DFT results

With HSE06 hybrid DFT, we obtain for Cr on the Ni site in rhombohedral perovskite LaNiO₃ (1 in every 8 substituted) a net spin moment of the cell of 10 μB and a largest spin moment on one atom of 2.097 μB. With HSE06 hybrid DFT, we obtain for S on the Br site (6-fold site) in CsLi₂BaBr₅ (P4/mmm) (1 in every 20 substituted) a net spin moment of the cell of 1 μB and a largest spin moment on one atom of 0.649 μB. Calculations on a neutral B vacancy in BaAlBO3F2 (P63/m) (48-atom cell) with DFT (PBEsol) yield a net spin moment of the cell of 3 μB and a largest spin moment on one atom of 0.809 μB. With r2SCAN meta-GGA, we obtain for Sr3V2AsO7 (Cm) (middle pair) a net spin moment of the cell of 2 μB and a largest spin moment on one atom of 0.517 μB.